With PET-OMat-S (machine-learned potential), we obtain for W₃NbTa₂C₃ (P3m1, trigonal) an elastic stiffness c44 of 108.7 GPa, a ν_VRH of 0.295, a polycrystalline longitudinal elastic wave velocity vl of 5.448 km s⁻¹, a transverse wave speed cT in a polycrystalline solid of 2.935 km s⁻¹ and a Debye characteristic temperature from elastic data of 411.4 K. Calculations on ZnFeY₂C (P4/mmm, tetragonal) with HSE06 yield an enthalpy of formation of -0.12 eV atom⁻¹. Calculations on cubic spinel Ge₂SiN₄ (+3% equibiaxial strain in (111), other strain components zero) with GLLB-SC yield a calculated min. direct gap of 2.993 eV. With B1WC, we obtain for TiCsO₆Cl (P312, trigonal) a calculated band gap of 2.75 eV. Calculations on TiSiC2 (P3m1) (-2% uniaxial strain along [0001]) with OFR2 yield a strain energy of 2.388 meV atom⁻¹ and a uniaxial tensile stress (negative in compression) of -2.896 GPa. With PET-OMat-S (machine-learned potential), we obtain for FeLiCl₆ (P1̄, triclinic) an atomic volume of 22.5 Å3/atom. With optB88-vdW, we obtain for bixbyite gallium oxide (P = 1.5 GPa) a calculated min. direct gap of 2.764 eV. Experiment gives Ga2O3 (β, C2/m) at ambient pressure a smallest direct gap of 4.9 eV (ARPES). Calculations on Cu₂Cd₂Ca₃As₄ (P3̄m1, trigonal) with PBEsol yield an enthalpy of formation of -0.71 eV atom⁻¹. With PBEsol, we obtain for TiNi2Al3 (P4/mmm) an atomic volume of 13.1 Å3/atom. Calculations on Ag₃Pt₂Y (Imm2, orthorhombic) with HISS yield a calculated band gap of 0.00 eV. With PBEsol, we obtain for ThCr2Si2-type Rh₂SrAs₂ a minimum optical phonon frequency ω_min at the Γ point (imaginary modes negative) of 99.34 cm⁻¹. Calculations on reidite (ZrSiO4) (I41/a) (+0.8% biaxial strain in the (001) plane) with rigid-ion Morse (force field) yield a strain energy of 2.390 meV atom⁻¹ and an avg. in-plane stress (+ = tension) of 4.748 GPa. Calculations on Cu₂LaSi₂ (Fmmm, orthorhombic) with PBEsol yield an average DOS within approximately ±0.4 eV of the Fermi level of 0.297 states/eV per atom, a polycrystalline shear modulus in the Voigt-Reuss-Hill approximation of 75.06 GPa, an E_Hill of 186.0 GPa, a frequency of the highest optical mode at Γ in the computed cell of 382.4 cm⁻¹, a ν_VRH of 0.239 and a polycrystalline longitudinal elastic wave velocity vl of 5.827 km s⁻¹. With MACE-MPA-0 (machine-learned potential), we obtain for PtZrHfN (P6̄m2, hexagonal) (remark: without LO-TO splitting) a maximum zone-center phonon frequency (no LO-TO splitting) of 315 cm⁻¹. Calculations on Sn₇Ge₃PbSi (P3m1, trigonal) with LAK (remark: doubtful: it includes the strain energy of another functional's geometry) yield an enthalpy of formation of 0.14 eV atom⁻¹. Calculations on Sr2MgTe3 (P-3m1) with r²SCAN yield a calculated band gap of 2.15 eV.